[r²SCAN+rVV10] CsHgSbTe3 (space group P21/m): ρ_calc = 6.13 g cm⁻³, energy above the lowest-energy combination of other phases = 9 meV/atom, crystal binding energy relative to isolated atoms = 2.47 eV per atom
[DFT (r2SCAN)] Lu2TeO6 (space group P2_12_12_1, orthorhombic): calculated lowest direct bandgap = 3.97 eV
[DFT (r2SCAN)] KLi2Gd2As3 (space group R-3m, rhombohedral): calculated lowest direct bandgap = 0.57 eV
[r²SCAN+rVV10] Cs2ZnFeO4 (space group I-4, tetragonal): formation energy from the elements = -1.64 eV per atom
[DFT (r2SCAN)] LaEuO3 (space group P3m1, trigonal): ρ_calc = 7.31 g cm⁻³, energy above the lowest-energy combination of other phases = 30 meV/atom, crystal binding energy relative to isolated atoms = 6.31 eV per atom
[DFT (r2SCAN)] PaO2F (space group Fm-3m, cubic): modulus of rigidity (G) = 72 GPa, E-modulus = 199 GPa
[RPBE] Heusler YPd2Bi, compare: mixture: RPBE equilibrium volume = 21.59 Å³/atom, RPBE enthalpy of formation ΔH_f at 0 K = -0.727 eV per atom
[r²SCAN+U+rVV10] Co3Ti2Br12 (space group Cm) (remark: the magnetic order is undecided): largest site-resolved magnetic moment = 2.67 μ_B, μ_0M = 0.28 T, energy advantage of parallel spin alignment over the best alternative arrangement = 0.0 meV per magnetic atom
[DFT (r2SCAN)] Sm6O8(O2) (space group C2/m, monoclinic) (remark: 4f moments left out): magnetic moment per atom = 0.00 μ_B/atom
[DFT (PBEsol)] CoAsTe (space group P21/c): ρ_calc = 8.09 g cm⁻³, density of states at the Fermi energy = 0.23 per eV per atom
[DFT (r2SCAN)] ordered Ta0.5Nb0.5Ni2 (space group P4/mmm, tetragonal), element: H: mean hydrogen binding energy in the H-filled host = -0.04 eV
[a learned potential (on structures that it relaxed and DFT didn't)] NaCuZrS3 (space group Cmcm, orthorhombic), ion: Na, by: vacancy, directions: 1: Na vacancy migration barrier along the lowest-energy path (machine-learning potential) = 0.40 eV